Simulation summary

Task: estimate the r2SCAN ΔSCF on r2SCAN+rVV10 geometries result for a C atom (bonded to O and W, and to O of the surface) of intact adsorbed W(CO)6 on clean m-HfO2(-111) (surface coverage 0.76 nm⁻²) (remark: its lab check passed, but had no case like this; less sure, as electrons probably drifted into a level that the hole pulls down).
Answer: C 1s binding energy (referenced to the vacuum level of the adsorbate-free surface, calibrated to one measured line) 292.28 eV

Q: What does HSE06 ΔSCF on r2SCAN+rVV10 geometries give for a C atom (in C2H5OSb; bonded to 2 H, O and C) of the adsorbed product of the step O-H* + O-Sb(OEt)2* → (O)2Sb(OEt)* + EtOH (earlier: Sb(OEt)3 binds at O-H and loses OEt as EtOH) on non-crystalline SiO2 carrying 4.1 OH per nm² of surface (surface coverage 0.69 nm⁻²) (remark: its lab check passed, but had no case like this; one small patch, and a learned potential made the glass; the surface is metastable, as it has a lower form; the product may have lower forms; less sure, as electrons probably drifted into a level that the hole pulls down)?
A: The C 1s binding energy (referenced to the vacuum level of the adsorbate-free surface, calibrated to one measured line) is 291.73 eV.